Computed values

Tersoff (force field) gives Ge3Si (#186) (-2.4% biaxial strain in the (0001) plane) a lowest optical phonon at the zone centre (negative if imaginary) of 76.69 cm⁻¹.